First-principles data

Q: What does rev-vdW-DF2 give for a neutral tellurium-site vacancy (next to 3 Mo) in hexagonal MoWTe4 in P-6m2 (24-atom cell, from the pure elements)?
A: The formation energy is 2.9 eV.